compound & symmetry & system & functional & result \\
\hline
SrZnPF & P4/nmm & - & r²SCAN+rVV10 & formation enthalpy -2.15 eV per atom \\
rock-salt SrSe & Fm-3m & - & Slack's formula on r²SCAN+rVV10's elastic constants & phonon thermal conductivity at T = 300 K (Slack model) 18.0 W/m-K \\
rhombohedral BaNaO6SbZr & R3 & - & HSE06 & calculated smallest direct gap 5.17 eV \\
triclinic O6SU & P-1 & - & HSE06 & calculated bandgap 4.22 eV \\
LaAgTa2O7 & P4122 & (100) surface & r²SCAN & ionization potential (IP) 4.58 eV \\
orthorhombic FFrO3U & Imma & - & r²SCAN+D4 & calculated smallest direct gap 2.04 eV \\
tetragonal BeMgO2 (110) surface & I-42d & - & r²SCAN & surface energy σ 1.37 J/m^2 \\
cubic C26Nb21Ti6 & Fm-3m & - & r²SCAN & compression modulus 287 GPa \\
Rb2CaZn2Si2H10 & P-1 & - & r²SCAN & formation enthalpy -0.23 eV per atom \\
orthorhombic LiMgN & Pnma & - & optB86b-vdW & formation enthalpy -0.77 eV per atom \\
orthorhombic In4Se3 & Pnnm & neutral V_In, In-rich conditions & r²SCAN+rVV10 & energy of formation 0.66 eV \\
SrCu3Ti4O12 & Im-3 & ion: O, by: vacancy, directions: 3 & r²SCAN+U (on a learned potential's structures, which DFT didn't relax again where its forces were small, with any size correction from that potential's own relaxations) & migration barrier Em for 3D O diffusion by the vacancy mechanism 0.84 eV \\
LiMgZn12AlGeF32 & P1 & - & derived from HSE06, and from the study of self-trapping (r²SCAN+rVV10, with the carrier's self-interaction removed), with any spin-orbit correction & calculated band gap (including any spin-orbit correction) minus the self-trapped hole level depth 1.49 eV \\
Ba3Cu4Si2 & Cmmm & (010) surface & r²SCAN & surface energy σ 0.62 J/m^2 \\
BeGaAsTe & R3m & - & r²SCAN & formation enthalpy -0.45 eV per atom \\
tetragonal BeHg3Se4 & I-42m & - & r²SCAN+rVV10 & compression modulus 59 GPa \\